Simulation summary

Task: estimate the DFT (r2SCAN) result for VNiIrGa (I-4m2).
Answer: E_form -0.5 eV atom⁻¹

Task: estimate the DFT (r2SCAN) result for tetragonal Pt2TiAl (I4/mmm, tetragonal).
Answer: per-atom electron population of the occupied Pt(5d) states 9.0, occupied Pt 5d band center relative to the Fermi level -4.26 eV, per-atom electron population of the occupied Ti(3d) states 2.8, occupied Ti 3d band center relative to the Fermi level -2.82 eV, per-atom electron population of the occupied Al(3p) states 2.4 and occupied Al 3p band center relative to the Fermi level -4.30 eV

Q: What does DFT (r2SCAN) give for orthorhombic Y2IrPdAl4 (Amm2, orthorhombic)?
A: The E_form is -0.9 eV atom⁻¹.

Task: estimate the r2SCAN+rVV10 result for Sc4SbTe3 (I4/mmm) (remark: metallic, and in good metals electrons carry most of the heat).
Answer: electronic thermal conductivity at 300 K from the Wiedemann–Franz law (r2SCAN) 19 W/(m K), Pugh's ratio B/G 1.89, longitudinal sound velocity v_L 4.59 km s⁻¹, sound velocity v_T (shear mode) 2.56 km s⁻¹, average acoustic velocity 2.85 km s⁻¹, Debye temperature 289 K and theoretical minimum κ_L 0.63 W/(m K)